{"formula": "Bi₄Pd₈La₃", "sg": "Fm-3m, cubic", "xc": "DFT (r2SCAN)", "average volume per atom [Å³ per atom]": 21.8}
{"formula": "HgLiAsO₄", "sg": "C2, monoclinic", "xc": "DFT (r2SCAN)", "magnetization M [μB/atom]": 0.00}
{"formula": "Sc₆PtS₄", "sg": "Cmcm, orthorhombic", "xc": "DFT (r2SCAN)", "heat of formation [eV per atom]": -1.82}
{"formula": "Sn₂Zn₂As₃P", "sg": "C2, monoclinic", "xc": "DFT (r2SCAN)", "average volume per atom [Å³ per atom]": 24.6}
{"formula": "CeBi3Se6", "sg": "P21/m", "xc": "r2SCAN+rVV10", "remark": "the magnetic order is undecided", "site magnetic moment (max.) [Bohr magnetons]": 1.00, "magnetization [T]": 0.00}
{"formula": "AlCdAsSe", "sg": "R3m, rhombohedral", "xc": "HSE06 with spin-orbit coupling where it matters, averaged at 300 K", "average hole effective mass (HSE06) [mₑ]": 0.47}
{"formula": "MnSiO3", "sg": "C2/c", "xc": "a learned potential, on slabs that it relaxed and DFT didn't", "mean surface energy γ of the equilibrium morphology (slabs relaxed by ML force field, not by DFT) [J/m²]": 1.08, "fractional contribution of the dominant facet family to the Wulff surface area, using MLFF-relaxed rather than DFT-relaxed slabs [%]": 52, "Wulff shape flatness (MLIP-relaxed slabs, no DFT relaxation)": 1.16, "equilibrium crystal shape (ECS) elongation from MLFF-relaxed slabs without DFT relaxation": 1.23, "sphericity of the equilibrium crystal shape from slabs relaxed with a machine-learning potential rather than DFT": 0.89}
{"formula": "Ni15PdAl4", "sg": "P4/mmm", "case": "(115) surface", "xc": "DFT (r2SCAN)", "non-dissociative H₂O adsorption energy with the r2SCAN functional [eV]": -0.50}